| Formula | System | Functional | Remark | Result |
|---|---|---|---|---|
| hydroxylated monoclinic HfO₂(1̄11), with 2.3 terminal OH, 2.3 bridging OH and 2.3 H₂O per nm² | reaction O-H* + WF6 → O-WF5* + HF (first ligand exchange), 1.31 nm² surface cell | rev-vdW-DF2//r2SCAN+rVV10 | not checked against measurements; includes a rearrangement of the surface | reactant Ead (negative for exothermic adsorption) -2.05 eV |
| otherwise uncovered (101̄0) surface of InN | reaction AlCl3(g) + NH2* → NH(AlCl2)* + HCl(g) (exchange with a surface group; the two bonds swap partners) at a surface In atom, next to an H-covered N atom, in-plane cell area 1.61 nm² | r2SCAN+rVV10 | not checked against measurements; the surface rearranged as it relaxed | pre-reaction adsorption energy, negative when bound -3.80 eV |
| clean germanium (001) surface with a 2×1 reconstruction | reaction H2Se(g) → SeH* + H* (dissociative adsorption) at neighbouring atoms of two dimers in one row (bare Ge and bare Ge), surface cell area 2.56 nm² | HSE06-D3(BJ)//r2SCAN+rVV10 | not checked against measurements | pre-reaction adsorption energy, negative when bound -0.95 eV; energy of reaction, from isolated reactants to product -1.74 eV |
| β-Si₃N₄(0001) surface with 6.0 NH₂/nm² and 6.0 NH/nm² | reaction Si-N-H* + BCl3 → Si-N-BCl2* + HCl (next cycle's ligand exchange; following N-H* + SiCl4 → N-SiCl3* + HCl and then N-SiCl3* + NH3 → N-SiCl2(NH2)* + HCl and then N-SiCl2(NH2)* + NH3 → N-SiCl(NH2)2* + HCl and then N-SiCl(NH2)2* + NH3 → N-Si(NH2)3* + HCl; the grafted Si is bonded to one NH of the surface), 1.50 nm² surface cell | HSE06-D3(BJ)//r2SCAN+rVV10 with a CCSD(T) cluster correction | not checked against measurements | reactant Ead (negative for exothermic adsorption) -1.82 eV; reaction energy from separated reactants to separated products -0.71 eV; ΔE (separated reactants → adsorbed products, before desorption) -0.96 eV; ΔE_des (gaseous product) 0.24 eV |
| otherwise H-covered GaN(0001), strained by +3.0% in its plane | reaction NH3(g) + CH3* → NH2* + CH4(g) (exchange with a surface group; the molecule's H atom bonds to the surface group's C atom, and the rest of the molecule stays on the surface) at a surface Ga atom, H on three top atoms in four, a neighbouring Ga bears H, 1.11 nm² cell | RPBE//r2SCAN+rVV10 | not checked against measurements | pre-reaction adsorption energy, negative when bound -1.13 eV; reaction energy from separated reactants to separated products -0.47 eV; reaction energy ΔE, separated reactants → adsorbed products (before desorption) -0.06 eV; energy required to desorb the gaseous product -0.42 eV |
| hydroxylated β-Ga2O3(010), with 5.8 terminal OH and 5.8 bridging OH per nm² | reaction O-GaEt2* + N2O → O-GaEt(OEt)* + N2 (oxidant's insertion; following O-H* + GaEt3 → O-GaEt2* + C2H6; the grafted Ga is bonded to one O and one OH of the surface), 1.37 nm² cell | HSE06-D3(BJ)//r2SCAN+rVV10 | not checked against measurements | pre-reaction adsorption energy, negative when bound -0.31 eV; reaction energy from separated reactants to separated products -3.27 eV; energy of reaction from isolated reactants to isolated products, at the best site identified -3.70 eV; reaction energy ΔE, separated reactants → adsorbed products (before desorption) -3.47 eV; energy required to desorb the gaseous product 0.20 eV |
| diamond(111) with every top-layer C capped by a single F | etch step (*C)3CF + F(g) → (*C)2CF2 + *C• (F• breaking the C-C back bond), surface unit cell of 0.88 nm² | r2SCAN+rVV10 | not checked against measurements | binding energy of the reactant on the surface before reaction (negative if bound) -0.10 eV |
| α-cristobalite SiO₂(101) with a single-silanol surface concentration of 4.9 × 10¹⁴ cm⁻² | reaction B-O-H* + ZrCl4 → B-O-ZrCl3* + HCl (next cycle's ligand exchange; following O-H* + BCl3 → O-BCl2* + HCl and then O-BCl2* + H2O → O-BCl(OH)* + HCl and then O-BCl(OH)* + H2O → O-B(OH)2* + HCl; the grafted B is bonded to one O of the surface), 1.63 nm² surface cell | r2SCAN+rVV10 | not checked against measurements | reactant Ead (negative for exothermic adsorption) -1.14 eV; reaction energy from separated reactants to separated products -0.05 eV; energy of reaction ΔEr at the most favourable site studied (reactants and products both separated) -0.34 eV; ΔE (separated reactants → adsorbed products, before desorption) -0.66 eV; ΔE_des (gaseous product) 0.61 eV |
| 2×1-reconstructed Si(100) with each dimer atom terminated by one H | reaction Si-H* + Mn(EtCp)2 → Si-Mn(EtCp)* + EtCpH (ligand exchange on a hydrogen-ended surface), surface cell area 1.18 nm² | HSE06-D3(BJ)//r2SCAN+rVV10 | not checked against measurements; the gas's spin state is unsure | pre-reaction adsorption energy, negative when bound -0.58 eV; reaction energy from separated reactants to separated products -0.19 eV |
| ZrO₂(1̄11) (monoclinic phase, bare surface) | etch step *ZrF + HF(g) → *ZrF-F + H (on 1 O), where F is shared with Zr (HF splitting its H-F bond; once the site has reacted with 1 HF), surface unit cell of 1.33 nm² | ωB97M-V//r2SCAN+rVV10 | not checked against measurements | binding energy of the reactant on the surface before reaction (negative if bound) -1.18 eV; reaction energy referenced to the separated reactants -1.51 eV |
| fluorinated wurtzite ZnO(10-10), with 11.9 F per nm² | ligand transfer F* + PCl3 → Cl* + PFCl2, which hands Cl to a top Zn atom (originally bonded to 4 F and 1 O), 1.34 nm² cell | RPBE//r2SCAN+rVV10 | not checked against measurements; the surface is metastable, as it has a lower form | binding energy of the reactant on the surface before reaction (negative if bound) 0.61 eV; reaction energy before product desorption, relative to the separated reactants 1.06 eV; energy change of reaction at infinite separation of reactants and products, using the lowest-energy form of the surface found -0.60 eV |
| amorphous InGaZnO₄ surface with 6.9 OH groups per square nanometer | reaction OH* + AcOH → OAc* + H2O (surface group's replacement), 1.16 nm² surface cell | rev-vdW-DF2//r2SCAN+rVV10 | not checked against measurements; one patch of a glass that a learned potential made | reactant Ead (negative for exothermic adsorption) -1.18 eV; reaction energy from separated reactants to separated products -0.52 eV; energy of reaction ΔEr at the most favourable site studied (reactants and products both separated) -0.54 eV; ΔE (separated reactants → adsorbed products, before desorption) -1.17 eV; ΔE_des (gaseous product) 0.66 eV |
| stepped (0001) surface of 4H-SiC (bilayer step height), all other surface sites capped by H | reaction SiH3CH3(g) → SiH2CH3* + H* (dissociative adsorption) at two neighbouring atoms of a step's edge (bare C and bare C), surface cell area 2.62 nm² | RPBE//r2SCAN+rVV10 | not checked against measurements | pre-reaction adsorption energy, negative when bound 0.16 eV; energy of reaction, from isolated reactants to product -2.93 eV |
| (0001) surface of fluorinated α-Al₂O₃, 10.2 F atoms/nm² | ligand transfer F* + B(CH3)3 → CH3* + BF(CH3)2, which hands CH3 to a top Al atom (originally bonded to 2 O and 2 F), surface unit cell of 1.37 nm² | r2SCAN+rVV10 | not checked against measurements; the starting site has a lower form | binding energy of the reactant on the surface before reaction (negative if bound) -0.40 eV; reaction energy from the separated reactants to the separated products 0.10 eV; reaction energy before product desorption, relative to the separated reactants -0.23 eV; E_des(product) 0.32 eV |
| hydroxylated rutile SnO₂(110) with 4.7 terminal OH and 4.7 bridging OH per nm² | reaction O-H* + WF6 → O-WF5* + HF (first ligand exchange), surface cell area 1.29 nm² | ωB97M-V//r2SCAN+rVV10 | not checked against measurements; other bonds change too; sensitive to the slab's thickness | pre-reaction adsorption energy, negative when bound -0.91 eV |
| bare GaAs(111)A-(2×2) | reaction Ga(C2H5)3(g) → Ga(C2H5)2* + C2H5* (dissociative adsorption; Ga(C2H5)2 goes to the As atom and C2H5 to the Ga atom) at two bonded surface atoms (bare Ga and bare As), surface cell area 1.66 nm² | HSE06-D3(BJ)//r2SCAN+rVV10 | not checked against measurements | pre-reaction adsorption energy, negative when bound -1.09 eV; energy of reaction, from isolated reactants to product -1.81 eV |
| bare Cu(111) | reaction Cu(acac)2 → Cu(acac)* + acac* (dissociative adsorption), 0.88 nm² cell | r2SCAN+rVV10 | not checked against measurements; a bond of the adsorbed molecule has already changed | pre-reaction adsorption energy, negative when bound -1.91 eV |
| Ta-terminated θ-TaN(0001) slab, bare | etch step SF6(g) → 3 F (each on 1 Ta) + SF3 (near the surface, with no covalent bond to it), where the SF3 is held as a cation (SF6 breaking its S-F bond), surface unit cell of 0.89 nm² | RPBE//r2SCAN+rVV10 | not checked against measurements; its electronic state is in doubt; the surface is metastable, as it has a lower form | binding energy of the reactant on the surface before reaction (negative if bound) 0.16 eV; reaction energy referenced to the separated reactants -4.54 eV |
| (0001)-oriented LaF₃ surface | ligand transfer F* + Al(NMe2)3 → NMe2* + AlF(NMe2)2, which hands NMe2 to a top La atom (originally bonded to 9 F), surface unit cell of 1.33 nm² | rev-vdW-DF2//r2SCAN+rVV10 | not checked against measurements | binding energy of the reactant on the surface before reaction (negative if bound) -1.79 eV; reaction energy from the separated reactants to the separated products 0.65 eV; reaction energy before product desorption, relative to the separated reactants -0.12 eV; E_des(product) 0.77 eV |
| bare bixbyite In2O3(111) | etch step *InF2 + HF(g) → *InF2-F + H (on 1 O), where F is shared with In and In (HF splitting its H-F bond; once the site has reacted with 2 HF), 1.78 nm² cell | RPBE//r2SCAN+rVV10 | not checked against measurements | initial-state adsorption energy Ead (negative for binding) -0.65 eV; ΔE_rxn from isolated reactants to product 0.46 eV |
| amorphous Ta₂O₅ surface with a coverage of 4.7 OH/nm² | etch step *Ta + *OH + HBr(g) → *Ta-Br + H2O(g) (HBr turning OH into H2O), initial-state d(Ta–O) = 1.86, 1.90, 1.93, 1.97, 2.16, 2.17 Å, 1.27 nm² surface cell | r2SCAN+rVV10 | not checked against measurements; one patch of a glass that a learned potential made; the surface is metastable, as it has a lower form | initial-state adsorption energy Ead (negative for binding) -0.45 eV; reaction energy from separated reactants to separated products -0.31 eV; energy of reaction for the most favourable site examined, with reactants and products at infinite separation -0.48 eV; energy of the adsorbed products relative to the separated reactants -0.58 eV |
| clean AlN(0001̄) 2x2, Al adatom model | reaction Zn(C2H5)2(g) → ZnC2H5* + C2H5* (dissociative adsorption; ZnC2H5 goes to the N rest atom and C2H5 to the Al adatom) at an adatom and the nearest rest atom (bare Al and bare N), surface cell area 1.00 nm² | r2SCAN+rVV10 | not checked against measurements | pre-reaction adsorption energy, negative when bound -2.43 eV; energy of reaction, from isolated reactants to product -3.55 eV |
| (110)-oriented MgF₂ surface | ligand transfer F* + GaCl3 → Cl* + GaFCl2, which hands Cl to a top Mg atom (originally bonded to 5 F), surface unit cell of 1.58 nm² | HSE06-D3(BJ)//r2SCAN+rVV10 | not checked against measurements | binding energy of the reactant on the surface before reaction (negative if bound) -1.76 eV |
| bare (110) facet of GaP | etch step HF(g) → F (on 1 Ga) + H (on 1 P) (HF splitting its H-F bond, starting over Ga and P), surface unit cell of 1.25 nm² | rev-vdW-DF2//r2SCAN+rVV10 | not checked against measurements | binding energy of the reactant on the surface before reaction (negative if bound) -0.56 eV; reaction energy referenced to the separated reactants -0.89 eV; net energy change ΔE from infinitely separated reactants to the lowest-energy product structure found for the same dissociation (whether or not bonded as in the equation) -1.07 eV |
| clean iridium (111) surface | reaction Ti(NMe2)4 → Ti(NMe2)3* + NMe2* (dissociative adsorption), surface cell area 1.02 nm² | r2SCAN+rVV10 | not checked against measurements | pre-reaction adsorption energy, negative when bound -3.65 eV; energy of reaction, from isolated reactants to product -3.46 eV; E_rxn at the most stable site found (product vs. separated reactants) -3.97 eV |
| clean ZnS(110) in the B3 (zinc-blende) structure | etch step CH3F(g) → CH3 (on 1 S) + F (on 1 Zn) (CH3F breaking its C-F bond), surface unit cell of 1.22 nm² | ωB97M-V//r2SCAN+rVV10 | not checked against measurements | binding energy of the reactant on the surface before reaction (negative if bound) -0.48 eV; reaction energy referenced to the separated reactants -0.32 eV |
| TiN(111), with a full layer of O in the places of the next N, and H on one O in three | reaction O-H* + SiH3(NiPr2) → O-SiH3* + HNiPr2 (first ligand exchange), surface cell area 0.93 nm² | RPBE//r2SCAN+rVV10 | not checked against measurements | pre-reaction adsorption energy, negative when bound 0.38 eV; reaction energy from separated reactants to separated products -0.43 eV; energy of reaction from isolated reactants to isolated products, at the best site identified -0.56 eV; reaction energy ΔE, separated reactants → adsorbed products (before desorption) 0.00 eV; energy required to desorb the gaseous product -0.43 eV |
| clean platinum (111) surface | reaction TiCl4 → TiCl3* + Cl* (dissociative adsorption), surface cell area 1.07 nm² | r2SCAN+rVV10 | not checked against measurements; its electronic state is in doubt | pre-reaction adsorption energy, negative when bound -1.90 eV; energy of reaction, from isolated reactants to product -1.87 eV |
| (100) surface of β-ZrF₄ with one ZrF₄ unit added | ligand transfer F* + Si(CH3)3(NMe2) → NMe2* + SiF(CH3)3, which hands NMe2 to the added Zr atom (originally bonded to 6 F), surface unit cell of 1.54 nm² | HSE06-D3(BJ)//r2SCAN+rVV10 | not checked against measurements | binding energy of the reactant on the surface before reaction (negative if bound) -1.33 eV; reaction energy from the separated reactants to the separated products -0.20 eV; reaction energy before product desorption, relative to the separated reactants -1.16 eV; E_des(product) 0.96 eV; energy change of reaction at infinite separation of reactants and products, using the lowest-energy form of the surface found -0.33 eV |